Calculated properties

[DFT-r2SCAN] amorphous InGaZnO4 (cooled at 3 K/ps), O atom (bonded to 1 Ga and 3 Zn; 2.08 Å from the defect) at interstitial H (charge -1; as a hydroxyl; nearest metals Ga at 2.4 Å, Ga at 2.5 Å, Zn at 2.5 Å, Ga at 2.8 Å and In at 2.8 Å) (remark: not checked against measurements; a learned potential made the glass; the structure isn't a minimum in HSE06; metals trap two of the electrons, and in HSE06 such forms are almost never as stable as charge +1; includes a lasting rearrangement of the glass; without the cell's charged background, about 0.2 eV higher per unit of positive charge; with the core hole its sign may differ): initial-state O 1s binding-energy shift (relative to its element's mean in the defect-free film) = 0.38 eV, initial-state O 1s binding-energy shift (relative to the same atom without the defect) = 0.17 eV